{"compound": "bare AlN(10-10)", "system": "Ru atom (bonded to 5 C, and to 2 N and 2 Al of the surface) of adsorbed RuCp2 (with a ligand detached from its metal), coverage 1.08 per nm²", "method": "HSE06 ΔSCF on r²SCAN+rVV10 geometries", "remark": "not checked against measurements; partly dissociated, with a bond stretched by over 18%; less sure for a transition metal in a compound", "core-level Ru 3d5/2 binding-energy shift (relative to Ru bonded to 10 C in gaseous RuCp2) [eV]": 0.53}
{"compound": "Si0.5Ge0.5(100), with OH on each dimer's Si and H on its Ge, on alternate sides of the row", "system": "Ru atom (bonded to 4 O) of intact adsorbed RuO4, coverage 0.82 per nm²", "method": "PBEsol ΔSCF on r²SCAN+rVV10 geometries", "remark": "not checked against measurements; one random arrangement of the alloy; at best metastable, as a reacted form is lower; a bond of the surface opens; less sure, as electrons probably drifted into a level that the hole pulls down; less sure for a transition metal in a compound", "core-level Ru 3d5/2 binding-energy shift (relative to Ru bonded to 4 O in gaseous RuO4) [eV]": -6.79}
{"compound": "bare θ-TaN(0001), ending in Ta", "system": "Ru atom (bonded to 3 Ta of the surface) of reacted RuO4 (split into Ru (on Ta) and 4 × O (on Ta)), adsorption density 1.12 nm⁻²", "method": "PBEsol ΔSCF on r²SCAN+rVV10 geometries", "remark": "not checked against measurements; the surface is metastable, as it has a lower form; other products may be lower; less sure for a transition metal in a compound", "core-level Ru 3d5/2 binding-energy shift (relative to Ru bonded to 4 O in gaseous RuO4, after adding the adsorbate-free surface's work function) [eV]": -10.61}
{"compound": "bare Mo(110)", "system": "Ru atom (bonded to 6 C, and to 4 Mo of the surface) of intact adsorbed Ru(EtCp)2, coverage 0.89 per nm²", "method": "PBEsol ΔSCF on r²SCAN+rVV10 geometries", "remark": "not checked against measurements; partly dissociated, with a bond stretched by over 18%; less sure for a transition metal in a compound", "core-level Ru 3d5/2 binding-energy shift (relative to Ru bonded to 10 C in gaseous Ru(EtCp)2, after adding the adsorbate-free surface's work function) [eV]": -0.81}